Calculated properties

We ran RPBE on rescaled r2SCAN geometries on a freestanding NW (wire axis ∥ [10-10], D = 1.15 nm) of Ru (P63/mmc, No. 194) (36 atoms per unit cell, T = 300 K, transport along the wire axis) (remark: not checked against measurements; functionals differ widely on its moments) and found that its ballistic Landauer conductance is 7.05 G₀, its area-specific ballistic conductance G_bal/A is 0.515 ×10¹⁵ S/m², its ballistic conductance per area normalized to the bulk value is 0.373, its conductivity ratio σ/σ_bulk assuming equal, constant relaxation times is 0.107 and its relative contribution of the majority spin channel to the total ballistic conductance is 45 %.